Calculated properties

1. a rearranged form of amorphous SiO2 with free OH, after adsorbing 1.4 HCl per nm², 1.45 nm² cell: r²SCAN+rVV10 (remark: a rebuilt layer, which a real surface needn't reach; one patch of a glass that a learned potential made) mean net atomic charge (Bader) of added H with 1 O neighbors 0.62 e, mean bonded H-O interatomic distance, added H attached to 1 O 0.964 Å